r2SCAN run on NbMoS2Se2, Te_S (next to 1 Mo and 2 Nb) in a sheet, 1 out of 12 finished: length of lattice vector a = 3.358 angstrom, length of lattice vector b = 5.820 angstrom, height difference Δz between the highest and lowest atoms = 3.719 angstrom, average of the 3 shortest interatomic distances from the doping site = 2.784 angstrom, ΔA_atom/A_atom = 0.554 %
PBEsol run on TaC (tantalum carbide) (space group I4/mmm), B_C, -1.6% biaxial strain in the (001) plane, 1/16 doping finished: length of lattice vector a = 3.092 angstrom, unit cell dimension c = 4.477 angstrom, average of the 6 shortest interatomic distances from the doping site = 2.213 angstrom, relative change in mean atomic volume = 0.328 %
HSE06 run on GeS2 (space group Fdd2), Sn substituting for S (site 1 of 3), 1 in 24 finished: length of lattice vector a = 10.91 angstrom, length of lattice vector b = 23.19 angstrom, unit cell dimension c = 8.265 angstrom, average of the 2 shortest interatomic distances from the doping site = 2.773 angstrom, relative change in mean atomic volume = 0.476 %
HSE06 run on Ga2Se2Te (space group I4_1md), Au_Ga, 1 out of 16 finished: length of lattice vector a = 7.376 angstrom, unit cell dimension c = 10.93 angstrom, average of the 4 shortest interatomic distances from the doping site = 2.608 angstrom, relative change in mean atomic volume = 0.719 %
HSE06 run on ordered Mg0.75Cd0.25O (space group Cmmm) finished: length of lattice vector a = 6.178 angstrom, length of lattice vector b = 8.710 angstrom, unit cell dimension c = 3.069 angstrom
r2SCAN run on NbMo (space group Pm-3m) finished: length of lattice vector a = 3.219 angstrom
r2SCAN run on rutile tin dioxide, Cu_Sn, 1 out of 8 finished: length of lattice vector a = 4.754 angstrom, unit cell dimension c = 3.162 angstrom, average of the 6 shortest interatomic distances from the doping site = 1.976 angstrom, relative change in mean atomic volume = -1.941 %
r2SCAN run on Sr4Pd5Zn3 (space group P-6m2), Hg_Zn (site 2 of 2), 1 out of 9 finished: length of lattice vector a = 4.441 angstrom, unit cell dimension c = 16.85 angstrom, average of the 3 shortest interatomic distances from the doping site = 2.718 angstrom, relative change in mean atomic volume = 0.837 %
r2SCAN run on Rh2PdCu9 (space group P4/mmm) finished: length of lattice vector a = 3.652 angstrom, unit cell dimension c = 10.99 angstrom
r2SCAN run on LuO2 (space group C2/m) finished: length of lattice vector a = 6.762 angstrom, length of lattice vector b = 3.577 angstrom, unit cell dimension c = 6.035 angstrom
r2SCAN run on RuCo3Si8 (space group Fmmm), Ni_Co (site 2 of 2), 1 out of 6 finished: length of lattice vector a = 7.585 angstrom, length of lattice vector b = 7.619 angstrom, unit cell dimension c = 10.92 angstrom, average of the 8 shortest interatomic distances from the doping site = 2.345 angstrom, relative change in mean atomic volume = 0.307 %
PBEsol run on CoCu7 (space group P2_1/m) finished: length of lattice vector a = 4.375 angstrom, length of lattice vector b = 2.484 angstrom, unit cell dimension c = 16.48 angstrom, ρ_calc = 9.343 g/cm³, average nearest-neighbor distance = 2.484 angstrom, angle β between the conventional lattice vectors a and c = 90.04 deg
r2SCAN run on Au2AgAlTe4 (space group I-42m) finished: length of lattice vector a = 6.216 angstrom, unit cell dimension c = 12.54 angstrom
r2SCAN run on La2BiS (space group R-3m) finished: length of lattice vector a = 4.443 angstrom, unit cell dimension c = 21.72 angstrom
PBEsol run on LT-TiPtGe, Gd_Ti, 1 out of 8 finished: length of lattice vector a = 5.982 angstrom, average of the 4 shortest interatomic distances from the doping site = 2.710 angstrom, relative change in mean atomic volume = 3.167 %
r2SCAN run on TaIr3Al2 (space group P4/mmm), Ni_Al, 1 out of 8 finished: length of lattice vector a = 2.908 angstrom, unit cell dimension c = 10.03 angstrom, average of the 8 shortest interatomic distances from the doping site = 2.569 angstrom, relative change in mean atomic volume = -0.366 %
HSE06 run on HfV2MoO10 (space group Pmn2_1), In_Hf, 1 out of 4 finished: length of lattice vector a = 5.595 angstrom, length of lattice vector b = 11.94 angstrom, unit cell dimension c = 7.064 angstrom, average of the 6 shortest interatomic distances from the doping site = 2.110 angstrom, relative change in mean atomic volume = 0.848 %
r2SCAN run on ordered In0.5Ga0.5As0.25Sb0.75 (space group Amm2), Sn_Ga (next to 4 Sb), 12.5% Sn doping finished: length of lattice vector a = 4.439 angstrom, length of lattice vector b = 8.883 angstrom, unit cell dimension c = 12.57 angstrom, average of the 4 shortest interatomic distances from the doping site = 2.821 angstrom, relative change in mean atomic volume = 2.088 %
r2SCAN run on Mg5ZnO6 (space group P4/mmm), Al_Zn, 1 out of 4 finished: length of lattice vector a = 2.991 angstrom, unit cell dimension c = 12.65 angstrom, average of the 6 shortest interatomic distances from the doping site = 1.952 angstrom, relative change in mean atomic volume = 0.617 %
r2SCAN run on Pt5PdAg2 (space group C2/m) finished: length of lattice vector a = 5.538 angstrom, length of lattice vector b = 5.538 angstrom, unit cell dimension c = 8.649 angstrom
r2SCAN run on Mg2SiO4 (magnesium orthosilicate) (space group P-3m1), C_Si, 1 out of 4 finished: length of lattice vector a = 5.906 angstrom, unit cell dimension c = 4.691 angstrom, average of the 4 shortest interatomic distances from the doping site = 1.431 angstrom, relative change in mean atomic volume = -2.378 %
r2SCAN run on Cu3Sn (space group P6_3/mmc), Pt_Cu, 5.56% Pt doping finished: length of lattice vector a = 5.530 angstrom, unit cell dimension c = 4.294 angstrom, average of the 12 shortest interatomic distances from the doping site = 2.743 angstrom, relative change in mean atomic volume = 1.158 %
r2SCAN run on AgIn3As2Se2 (space group P-4m2), S substituting for As, 1 in 8 finished: length of lattice vector a = 4.301 angstrom, unit cell dimension c = 12.30 angstrom, average of the 4 shortest interatomic distances from the doping site = 2.663 angstrom, relative change in mean atomic volume = 0.482 %
r2SCAN run on In5Al2Sb7 (space group P1) finished: length of lattice vector a = 6.442 angstrom, length of lattice vector b = 7.887 angstrom, unit cell dimension c = 10.18 angstrom